Calculated properties

- amorphous indium-gallium oxide (1:1 In:Ga), O atom (bonded to 2 In and 1 Ga; 3.90 Å from the defect) at interstitial H (charge -1; as a hydroxyl; nearest metals Ga at 2.4 Å, Ga at 2.5 Å, In at 2.7 Å, In at 2.7 Å and Ga at 2.7 Å): HSE06 on r²SCAN geometries (remark: such values missed their lab check; a learned potential made the glass; metals trap two of the electrons, and in HSE06 such forms are almost never as stable as charge +1; includes a lasting rearrangement of the glass) ¹⁷O quadrupolar coupling constant C_Q 5.81 MHz
- gaseous TaO(NH2), name: amidooxotantalum: ωB97M-V//ωB97X-D3(BJ) (remark: spin-contaminated) Ta(6s) character of the hole left by vertical ionisation 58 %, Ta(5d) character of the hole left by vertical ionisation 32 %, weight of the vertical-ionisation hole orbital outside the span of the occupied free-atom shells 7 %, root-mean-square (RMS) radius of the orbital from which the electron is removed in vertical ionization 1.7 Å
- alpha-magnesium metal: LAK (remark: not checked against measurements) ballistic conductance per unit area across the (0001) plane 0.680 ×10¹⁵ S/m², ballistic conductance per unit area across the (10-10) plane 0.638 ×10¹⁵ S/m², ballistic conductance per unit area across the (11-20) plane 0.650 ×10¹⁵ S/m², ballistic conductance per unit area across the (10-11) plane 0.667 ×10¹⁵ S/m², orientation-averaged ballistic conductance per unit area 0.676 ×10¹⁵ S/m²
- reduced-density amorphous InGaZnO$_4$ (ρ = 5.24 g cm⁻³), O atom (bonded to 3 In and 1 Zn; to 2 In and 2 Zn without the defect; 3.03 Å from the defect) at an O vacancy holding one H (charge -1; as H on metal; the missing O was bonded to 2 In and 1 Zn; nearest metals In at 1.6 Å, In at 1.8 Å, Zn at 2.2 Å, Zn at 2.6 Å and In at 3.4 Å): r²SCAN (remark: not checked against measurements; a learned potential made the glass; metals trap two of the electrons, and in HSE06 such forms are almost never as stable as charge +1; without the cell's charged background, about 0.2 eV higher per unit of positive charge; with the core hole its sign may differ) initial-state O 1s core-level binding energy shift relative to the O average in the defect-free film 0.17 eV, change in the atom's initial-state O 1s binding energy on introducing the defect 0.46 eV
- ZnO (P63mc) with Lu on 6.25% of the Zn sites (2.6×10²¹ cm⁻³), periodic array of neutral dopants, at the undoped r2SCAN lattice, no spin-orbit coupling: HSE06 on r²SCAN geometries (remark: this method missed its lab check) optical effective mass along the c axis (undoped host, rigid bands, same electron concentration) 0.538 m_0, optical effective mass for E ⊥ c (pure host, rigid bands, equal electron count) 0.557 m_0
- Si(100)-(2×1)-H phase with all dimers doubly occupied as H–Si–Si–H, band of the bend of SiH bonded to three Si (6 modes per cell) at the reacting site after the step Si-H* + SiCl4 → Si-SiCl3* + HCl, 1.2 nm² per periodic cell: rev-vdW-DF2 (remark: the product may have lower forms) intensity-weighted harmonic frequency ΣI_iω_i/ΣI_i 593 1/cm
- amorphous gallium-zinc oxide (1:2 Ga:Zn), Zn atom (neighbours O at 1.91, 1.97, 2.06, 2.10 and 2.47 Å; nearest metal Zn at 2.91 Å; 3.53 Å from the defect) at interstitial H (charge 0; as H on metal; nearest metals Zn at 1.9 Å, Zn at 1.9 Å, Zn at 2.8 Å, Ga at 2.9 Å and Ga at 3.4 Å): r²SCAN (remark: a learned potential made the glass; the structure isn't a minimum in HSE06; this form is never the stable one in HSE06) s-like net spin within the atom's PAW radius -0.001 electrons, atomic p spin population (PAW sphere) 0.000 electrons, d-projected spin population within the atomic PAW sphere 0.004 electrons
- a free-standing (001) film of 2 cation layers cut from monoclinic (P21/c) ZrO2, bare: one-shot HSE06 on r²SCAN+rVV10 orbitals and geometries (remark: not checked against measurements; it may have no barrier to the lower form; only metastable; the k-mesh can miss a band edge) bulk-referenced electron affinity (average of the two surfaces) 2.65 eV
- cubic yttrium(III) oxide in Ia-3, Bi-on-Y substitution ($\mathrm{Bi_{Y}}$), substitutional 8a site bonded to 6 O, mean bond length at the site 2.28 Å, chemical-potential limit that minimises the formation energy, μ_Bi − μ_Bi(elemental) = -1.66 eV, μ_Y − μ_Y(elemental) = -8.04 eV: r²SCAN with HSE06 band edges (remark: not checked against measurements) formation energy in the +2 charge state with the Fermi level at the valence band maximum -3.10 eV, formation energy in the +1 charge state with the Fermi level at the valence band maximum -1.32 eV, formation energy in the 0 charge state with the Fermi level at the valence band maximum 0.39 eV, formation energy in the -1 charge state with the Fermi level at the valence band maximum 5.16 eV, formation energy in the -2 charge state with the Fermi level at the valence band maximum 9.87 eV, defect formation energy at mid-gap 0.39 eV
- hydroxylated alpha-Al$_2$O$_3$ (0001) carrying 15.3 × 10¹⁴ bridging OH/cm², gain peak (mostly the antisymmetric deformation of CH3 bonded to O) in the infrared difference spectrum (after less before, reacting groups only, field normal to the surface, 20 cm-1 line width) of the step O-H* + Hf(OMe)4 → O-Hf(OMe)3* + MeOH, 1.4 nm² per periodic cell: r²SCAN+rVV10 (remark: not checked against measurements; the product may have lower forms) IR intensity gain per cell, expressed as a single line of equal peak height 5.2 km/mol
- wurtzite ZnO in P63mc, vacancy of Zn, net spin 1 μB at charge -1 and 0 μB at charge -2: HSE (remark: the carrier changes its orbital on the way; from an extrapolated curve; such barriers missed their lab check, and real ones can be far lower) E$_b$,p (classical, CC diagram, q = -2 before capture) 0.15 eV
- scandium- and fluorine-doped TiO$_2$ anatase (1 Sc in place of titanium and 1 F in place of oxygen in 8 formula units), lowest arrangement found, stress-free, space group Cmm2: r²SCAN+rVV10 (remark: not checked against measurements) mean distance between titanium and its coordinating neighbours 1.936 Å, effective coordination number (ECoN) of Ti 5.8, mean distance between scandium and its coordinating neighbours 2.083 Å, effective coordination number (ECoN) of Sc 5.8
- polar orthorhombic (Pca21) Hf0.5Zr0.5O2 with Cd on 6.25% of the cation sites and compensating vacancies on 3.12% of the O sites, stress-free, one quasi-random Hf15Zr15Cd2O62 cell, single domain, axis 1 the long one and 3 along the polarization as counted from fluorite: GGA-PBEsol (remark: not checked against measurements) piezoelectric stress coefficient e$_{33}$ -1.09 C/m2, piezoelectric stress coefficient e$_{31}$ -1.05 C/m2, piezoelectric stress coefficient e$_{32}$ -1.42 C/m2, piezoelectric stress coefficient e$_{15}$ -0.10 C/m2, piezoelectric stress coefficient e$_{24}$ 0.60 C/m2
- clean GaAs(111)A-2×2, neutral In atom on Ga's site, 1.66 nm² cell: ωB97M-V//r²SCAN+rVV10 (remark: r2SCAN+rVV10 missed its lab check) segregation energy from the fifth atomic layer to the top atomic layer (negative if favourable) -0.08 eV, seg. energy (5th → 3rd atomic plane, negative if the 3rd is preferred) -0.10 eV
- bare copper(111), reaction SiMe2(NMe2)2 → SiMe2(NMe2)* + NMe2* (SiMe2(NMe2)2 = bis(dimethylamino)dimethylsilane), in-plane cell area 0.88 nm²: RPBE//r²SCAN+rVV10 (remark: r2SCAN+rVV10 missed its lab check on barriers; a lower path may exist; crowded by its periodic images) E$_a$ from the adsorbed state 1.69 eV, transition-state level, with the zero of energy at the separated reactants 2.91 eV
- Si$_{40}$O$_{70}$ model of amorphous SiOₓ with x = 1.75, one H2 molecule, bottleneck geometry for a single cell: centre to nearest atom of the empty glass 2.58 Å, ring composition 8 Si and 7 O, shortest guest–glass separation H···O 2.63 Å: PBE0-D3(BJ) on r²SCAN+rVV10 geometries (remark: not checked against measurements; the glass is a bond-switching model) permeation barrier (highest point on the lowest-barrier path through the glass, relative to the free gas) 0.07 eV, diffusion activation energy E$_D$ (maximum along the most favourable pathway through the glass, measured from the most stable site) 0.23 eV
- gas-phase reaction InH3(PMe3) → InH3 + PMe3: PBE0-D3(BJ) length of the In-P bond to the dissociating ligand before dissociation 2.665 Å, summed Wiberg-Mayer bond order to the departing ligand 0.61, relaxed stretching force constant of the bond being broken 65 N/m, QTAIM charge of the leaving ligand in the reactant 0.19 e, D$_e$ to unrelaxed fragments 117 kJ mol⁻¹
- bare tungsten(110), (cyclopentadienyl)trimethoxohafnium adsorbed on a full inhibitor layer of (dimethylamino)trimethylsilane (bound by SiMe3(NMe2) → SiC5H14N* + ½ H2; 2.0 per nm²), in-plane cell area 1.48 nm²: transition-state theory on rev-vdW-DF2//r²SCAN+rVV10 (remark: not checked against measurements; with estimated vibrations) log10(k$_{des}$/s⁻¹) for molecular desorption at 150 °C 12.6
- gas-phase reaction [B(OiPr)3]2 → 2 B(OiPr)3: ωB97M(2)//PBE0-D3(BJ) (remark: not checked against measurements; the dimer is a loose pair) Δ$_{diss}$H(298 K) 27.7 kJ mol⁻¹
- the gas-phase dissociative ionization e⁻ + MoCl3(NEt2) → MoCl3⁺ + NEt2 + 2 e⁻: PBE0-D3(BJ)//ωB97X-D3(BJ) (remark: not checked against measurements) thermodynamic threshold (T = 0 K) 11.83 eV
- Ge (germanium) in Fd-3m, Cu interstitial at the (111) intrinsic stacking fault, q = +1, with respect to the lowest-energy site in the bulk: r²SCAN (VASP) (remark: not checked against measurements) site energy at 0.0 Å from the fault center with 6 Ge neighbors -0.149 eV, site energy at 1.6 Å from the fault center with 6 Ge neighbors (lower of 2 distinct values) -0.056 eV, higher of 2 distinct segregation energies at 1.6 Å from the fault centre with 6 germanium neighbours 0.165 eV, site energy at 3.3 Å from the fault center with 6 Ge neighbors -0.062 eV, site energy at 4.5 Å from the fault center with 4 Ge neighbors 0.036 eV, site energy at 4.9 Å from the fault center with 6 Ge neighbors -0.025 eV
- Al$_3$Ta deposition by thermal ALD with successive exposures of aluminum-terminated Al$_3$Ta(110) to TaCl$_5$, Al(N(CH$_3$)$_2$)3 and H$_2$, doses: 10 Pa for 2 s then 100 Pa for 10 s then 100 Pa for 10 s, with 5 s purges: a mean-field microkinetic model on rev-vdW-DF2 (worse than guessing on published processes) (remark: this model missed its lab check; saturation is unsure, as dense layers rebuild the surface; by-products leave only because the model's crowding weakens their binding; the cycles deposit an excess of the co-reactant's metal, off the film's composition; the amount may depend on the film's assumed reach; the co-reactant alone keeps depositing its own metal) net Al GPC at 400 °C 320 atoms/nm², net Ta GPC at 400 °C 15 atoms/nm²
- reaction MoH2(cyclo[CCHCHCHCH])(Cp)* → MoH2(Cp)* + cyclo[CCHCHCHCH]* on Si-terminated Mo3Si(110): harmonic transition-state theory on optB88-vdW//rev-vdW-DF2 (remark: the same calculation in rev-vdW-DF2 missed its lab check on barriers) log10(k$_1$/s⁻¹), forward step, T = 200 °C 5.7, log10(k$_1$/s⁻¹), forward step, T = 300 °C 7.1, log10(k$_1$/s⁻¹), forward step, T = 400 °C 8.1, log10 of the reverse reaction rate per site in s⁻¹ at unit coverages and 300 °C 6.4
- zinc-blende SiGe in F-43m, silicon–germanium divacancy ($\mathrm{V_{Si}}$–$\mathrm{V_{Ge}}$), an ordered alloy, charge -1, spin 1/2, about C1 symmetry, nucleus: Ge with 3 Si at 2.41 to 2.49 Å, 3.61 Å from the atom with the most spin: r²SCAN on HSE06 geometries (remark: the ground state is unsure; sensitive to the k-mesh; rough, as it's sensitive to the k-mesh; the isotropic part lacks core polarization) isotropic ⁷³Ge hyperfine constant -165 MHz, ⁷³Ge dipolar hyperfine constant T (A∥ = a$_{iso}$ + 2T) -8.01 MHz
- aqueous 1:1 reaction of [Ru(H$_2$O)$_6$]³⁺ with the HPO$_4$²⁻ anion yielding [Ru(HPO$_4$)(H$_2$O)$_5$]⁺ plus H$_2$O, ligand, in any protonation state: phosphate: PBE0-D3(BJ)/SMD//B3LYP-D4 with no outer waters (remark: the same calculation in ωB97M-V/SMD missed its lab check; the method's mean absolute error on like measurements is 8.8 log units) log K for binding at 25 °C 28.3
- t-ZrO$_2$:Mg (P42/nmc) with 3.12% Mg on the cation sublattice and 1.56% charge-compensating V_O on the O sublattice, -1% biaxial strain relative to the polar phase's (111) plane, lowest-energy orientation for this phase, one Zr$_{31}$MgO$_{63}$ SQS cell: GGA-PBEsol (remark: the same calculation in r2SCAN+rVV10 missed its lab check) energy difference from the polar Pca2_1 film, E − E$_{film}$(Pca2_1) 11.1 meV per formula unit
- Mo (molybdenum) in Im-3m, freestanding 0.63-nm-thick (100)-oriented thin film, slab of 4 atomic layers, ordered F adlayer (10.1 atoms/nm²) on the top surface, 300 K, transport along [001]: RPBE on rescaled r²SCAN geometries (remark: not checked against measurements; for the clean film: functionals differ widely on its moments) fraction of the adsorbate-free film's ballistic conductance along the same lattice direction 0.634
- bare ruthenium(0001), (cyclopentadienyl)tris(dimethylamido)hafnium adsorbed, in-plane cell area 1.01 nm²: transition-state theory on rev-vdW-DF2//r²SCAN+rVV10 (remark: this method missed its lab check on desorption; crowded by its periodic images) Arrhenius E$_a$ for molecular desorption at 250 °C 2.73 eV, log10(k$_{des}$/s⁻¹) for molecular desorption at 150 °C -8.7, log10(k$_{des}$/s⁻¹) for molecular desorption at 250 °C -2.4, log10(k$_{des}$/s⁻¹) for molecular desorption at 350 °C 1.8, log10(k$_{des}$/s⁻¹) for molecular desorption at 450 °C 4.8
- amorphous indium-gallium oxide (3:1 In:Ga), O atom (of those within 4 Å) whose 1s level changes most at an O vacancy (charge 0): HSE06 ΔSCF on r²SCAN geometries (remark: not checked against measurements; a learned potential made the glass; some sites may ionize in a larger cell; some sites aren't minima in HSE06; some sites include a lasting rearrangement of the glass) average O 1s binding energy shift of 14 sites with respect to the O average in the defect-free film -0.24 eV, shift in O 1s core-electron binding energy (ΔCEBE) from the O average of the film without defects, minimum of 14 sites -1.61 eV, highest O 1s core-level shift among 14 sites, relative to the mean O 1s binding energy of the defect-free film 0.22 eV, 1σ spread of the O 1s core-level binding-energy shift over 14 sites 0.46 eV, mean O 1s binding-energy shift of the 5 sites coordinated by 2 In and 1 Ga, referenced to the mean for O in the defect-free film -0.22 eV, mean O 1s binding energy of the 4 sites bound to 3 In minus that of all O atoms in the defect-free film -0.58 eV
- gas-phase reaction SOCl2 → SCl2 + O: a collision-limit estimate on CCSD(T)//PBE0-D3(BJ) (remark: not checked against measurements) log10 of an upper bound on the high-pressure rate constant in s⁻¹ at 200 °C -28.9, log10 of an upper bound on the high-pressure rate constant in s⁻¹ at 300 °C -20.9, log10 of an upper bound on the high-pressure rate constant in s⁻¹ at 400 °C -15.3
- alpha-quartz silicon dioxide in P3$_2$21, H-Ge pair ($\mathrm{H_{i}}$–$\mathrm{Ge_{Si}}$), C1 geometry, q = -1: RPBE at r²SCAN's lattice (remark: the structure may be metastable in r2SCAN) d(H–O) at the defect 0.992 Å, H···O distance from the defect H atom to the nearest acceptor it points toward 1.637 Å
- Ir_Cu in a-Cu$_{50}$Zr$_{50}$, site average: PBEsol on r²SCAN geometries (remark: the same calculation in r2SCAN missed its lab check; a learned potential made the glass; sites were chosen for an easy hop of the host's atom) E$_a$(vacancy hop) − E$_a$(Cu self-hop), from barrier difference minus vacancy binding 0.06 eV